Computed values

MgLa2InN (P4/mmm), neutral In interstitial, 30-atom cell, from the pure elements by HSE06 (remark: doubtful: it includes the strain energy of another functional's geometry) => formation enthalpy 2.58 eV
Rb2Zn2OS2 (C2/m), neutral S vacancy, 28-atom cell, from the pure elements by PBEsol => formation enthalpy 3.44 eV
Ge5Si2C (Cm), neutral Ge-on-Si antisite (site 2 of 2), 32-atom cell, from the pure elements by r²SCAN => formation enthalpy 0.07 eV
LaTl2BiSe4 (P2/m), neutral Bi-on-Tl antisite (site 1 of 2), 32-atom cell, from the pure elements by PBEsol => formation enthalpy 1.33 eV
MgRh₂Si (Fm3̄m), neutral Mg vacancy defect, 32-atom cell, from the pure elements by PBEsol => formation enthalpy 0.80 eV
Ba₂CN₂I₂ (C2/m), neutral C on the I site, 28-atom cell, from the pure elements by HSE06 (remark: doubtful: it includes the strain energy of another functional's geometry) => formation enthalpy 7.44 eV
W₄MoGe₅Si₅ (Cm), neutral W on the Si site (site 4 of 5), 30-atom cell, from the pure elements by rev-vdW-DF2 (remark: doubtful: it includes the strain energy of another functional's geometry) => formation enthalpy 3.10 eV
Hg6SSe2Te3 (P1), neutral Se-on-Te antisite (site 1 of 3), 36-atom cell, from the pure elements by LDA (remark: doubtful: it includes the strain energy of another functional's geometry) => formation enthalpy -0.04 eV